1. Cu<sub>2</sub>TiHfGe<sub>2</sub> (space group I4mm): RPBE DOS within ~0.2 eV of E<sub>F</sub> 0.324 states/eV per atom